PBEsol run on Sn₂Eu₂O₇ [Fd3̄m], neutral europium vacancy (VEu), 44-atom simulation cell finished: mean density of states in a window of roughly ±0.4 eV centred on EF = 0.764 states/eV per atom, electron spin polarization in an energy window around EF = 90.40 %, net μ_spin per cell = 39 μ_B, max. atomic spin moment ms = 6.008 μ_B
PBEsol run on CuMgAs(112̄0) surface [P3m1], slab thickness = 6.2 Å finished: IP = 4.77 eV
mBEEF run on LaScNi4 [F-43m], neutral Sc-on-La antisite, 24-atom cell, from the pure elements (remark: doubtful: it includes the strain energy of another functional's geometry) finished: formation enthalpy = -0.77 eV
r2SCAN+rVV10 run on 2H-SnS₂, substitutional vanadium on the tin site, 1 of 9 replaced (remark: doubtful) finished: net μ_spin per cell = 1 μ_B
PBEsol run on SrPtAs [I41md], Y substituting for Sr, 1 in 10 finished: mean density of states in a window of roughly ±0.4 eV centred on EF = 0.386 states/eV per atom
optB88-vdW run on ZnLiNaSe₂(110) surface [C2/m], slab thickness = 7.6 Å finished: IP = 5.45 eV
PBEsol run on CaMgLaAg [P4mm], (110) surface, 10.6 Å film finished: mean density of states in a window of roughly ±0.2 eV centred on EF = 0.915 states/eV per atom
r2SCAN+D3(BJ) run on Zr4NbC5 [I4/mmm], Hf substituting for Nb, 1 in 5 finished: mean density of states in a window of roughly ±0.4 eV centred on EF = 0.187 states/eV per atom